{"formula": "C₂Br₃N", "sg": "P2₁/c", "case": "pressure: 1.5 GPa", "xc": "rVV10", "conduction-band effective mass [m_e]": 1.77}
{"formula": "ordered Sn₀.₄Ge₀.₆Se", "sg": "Immm", "case": "ε_biax = +1.5% in the (001) plane", "xc": "vdW-DF2", "energy relative to the unstrained structure [meV per atom]": 3.241, "half-trace of the in-plane stress tensor (compression negative) [GPa]": 1.252}
{"formula": "ordered NaSbSe₀.₅S₁.₅", "sg": "Pm", "xc": "GW (G₀W₀@r2SCAN)", "computed energy band gap [eV]": 1.74}
{"formula": "LaCN₂Cl", "sg": "P2₁/m", "case": "ε_biax = -2.4% in the (001) plane", "xc": "revTPSS", "energy relative to the unstrained structure [meV per atom]": 12.39, "half-trace of the in-plane stress tensor (compression negative) [GPa]": -5.171}